{"formula": "LuPdGa", "sg": "Pnma", "xc": "the Boltzmann equation for a metal (r²SCAN, scaled by Ziman's formula, with PBEsol's spin-orbit correction)", "ρ_ph(77 K) from Ziman's formula (r2SCAN, with any SOC correction) [μΩ·cm]": 7.08}
{"formula": "InS", "sg": "P63/mmc", "case": "temperature: 300, mass of: In, mass: 69.7", "xc": "Boltzmann equation in r²SCAN+rVV10, with In's mass set to 69.7", "relative coherence contribution to the lattice thermal conductivity at 300 K (BTE, r2SCAN, one element's mass changed) [%]": 0.31, "r2SCAN BTE 4ph share of heat-carrying phonon scattering at T = 300 K with mass substitution on one element [%]": 16.4, "phonon mean free path at 50% cumulative lattice thermal conductivity at 300 K (BTE, r2SCAN, one element's mass changed) [nm]": 81.0, "κ_ph,a (300 K, r2SCAN BTE, modified mass for one atomic species) [W m⁻¹ K⁻¹]": 19.07, "r2SCAN lattice thermal conductivity κ_lat in the b direction at 300 K from the Boltzmann transport equation with one element's mass altered [W m⁻¹ K⁻¹]": 19.07, "r²SCAN Boltzmann transport lattice thermal conductivity κ_lat along c at 300 K with an artificial mass for one element [W m⁻¹ K⁻¹]": 2.48}
{"formula": "Sr5Nb2O10", "sg": "Cmc21", "xc": "r²SCANh", "E_form [eV atom⁻¹]": -3.1}
{"formula": "MnIn2F6", "sg": "Imma", "xc": "r²SCAN+U", "calculated E_gap [eV]": 2.7}
{"formula": "BeSiP2", "sg": "I-42d", "xc": "optB86b-vdW", "E_form [eV atom⁻¹]": -0.4}
{"formula": "fluorite-type CoSi2", "sg": "Fm-3m", "xc": "DFT (r2SCAN)", "r2SCAN square-wire resistivity ρ (w = 8 nm, T = 300 K, any SOC correction included) [μΩ·cm]": 19.1, "r2SCAN Drude scattering time τ of electrons at 300 K, including any SOC correction [fs]": 12.6, "ρ_ph(77 K) from Ziman's formula (r2SCAN, with any SOC correction) [μΩ·cm]": 0.74, "r2SCAN plasma energy including any spin-orbit correction [eV]": 6.55, "temperature coefficient of the phonon-limited resistivity at 300 K (r2SCAN, with any spin-orbit correction) [% per K]": 0.419, "resistivity anisotropy ρ_max/ρ_min (r2SCAN, with any spin-orbit correction)": 1.00}
{"formula": "CaPt4Si2", "sg": "P42/mnm", "xc": "DFT (PBEsol)", "resistivity ρ at 300 K [μΩ·cm]": 27}
{"formula": "Ho5CuS4(201) surface", "sg": "C2/m", "xc": "DFT (r2SCAN)", "E_surf [J/m^2]": 1.0}
{"formula": "Zr3N2", "sg": "R-3c", "xc": "DFT (r2SCAN)", "V/N [A^3/atom]": 14}
{"formula": "Ca4Bi2O", "sg": "I4/mmm", "case": "start: HSE06", "xc": "G₀W₀@HSE06 with spin-orbit coupling", "calculated E_gap [eV]": 1.5}
{"formula": "palmierite-type Sr3V2O8(01-15) surface", "xc": "DFT (r2SCAN)", "E_surf [J/m^2]": 0.8}
{"formula": "Nb8Fe", "sg": "Fmmm", "case": "(001) surface, no spin", "xc": "DFT (r2SCAN)", "E_surf [J/m^2]": 2.3}